DFT results

Compound & Symmetry & Theory & Remark & K0 [GPa] \\
\hline
V3NbTa2 & R-3m & HSE & - & 216 \\
ScSbS2F2 & Pmn21 & rVV10 & - & 28 \\
ScBiV2O8 & I-4m2 & PET-OMAD-S (machine-learned potential) & - & 132 \\
AsSe2S3F & P1 & r2SCAN+D3(BJ) & - & 14 \\
Mg6Ca3SrBa2 & C2/m & GGA-PBEsol & - & 21 \\
Cu2RuSc2 & I4/mmm & GGA-PBEsol & - & 129 \\
CaAs2 & P21/m & PET-OMat-S (machine-learned potential) & - & 45 \\
GaMoNbSc & P4mm & HISS & - & 140 \\
NiO2F & C2221 & GGA-PBEsol & - & 100 \\
ScSbO4 & P21/c & r²SCAN & - & 197 \\
B2NP & P-4m2 & HSE & - & 247 \\
SnZrFeLiO6 & R3 & rigid-ion Morse (force field) & not the ground state & 158 \\
Hf4O2AsTe & P-6m2 & SevenNet-l3i5 (machine-learned potential) & doubtful: it relaxed to a cell whose proportions differ from the given one's by over 8% & 154 \\
Cd2PbTe3 & Cc & GGA-PBEsol & - & 20 \\
Cs6Br5Cl & P-62m & GGA-PBEsol & - & 13 \\
Mg3BeS4 & P-43m & BEEF-vdW & - & 62 \\
BaCaPdGa & R3m & GGA-PBEsol & - & 22 \\
SnMg2GeN4 & Pmn21 & GGA-PBEsol & - & 142 \\
BaLaNi2Ru2Ge4 & C222 & MACE-MPA-0 (machine-learned potential) & - & 64 \\
Sr4Se3Te & I4/mmm & GGA-PBEsol & - & 42 \\
Mo9TiTa2 & Immm & GGA-PBEsol & - & 255 \\
Sc3Te2Se & P-3m1 & LDA & - & 81 \\
Ga2Cu2ScCa & P-3m1 & GGA-PBEsol & - & 72 \\
Mg6SSe2Te3 & Pm & GGA-PBEsol & - & 42 \\